Computed values

Mn(C₂H₃N₃)₂(H₂O)₄²⁺ (aq), octahedral, sextet, ligand bound by 2 ring N, protonated at ring N ×2; ligand, in any protonation state: 1,2,4-triazole / B3LYP-D4/C-PCM with no outer waters / shortest bond length from Mn to the ligand's ring N 2.212 Å / longest bond length from Mn to the ligand's ring N 2.224 Å / shortest bond length from Mn to water 2.224 Å / longest bond length from Mn to water 2.262 Å